DFT results

trigonal Pd2Al3 in P-3m1, off-center substitutional O at the Pd site by RPBE (remark: not checked against measurements; a lower pair with a displaced host atom isn't counted) => formation energy relative to the most stable O site in the extreme Pd-rich limit, where a native defect has zero formation energy 0.39 eV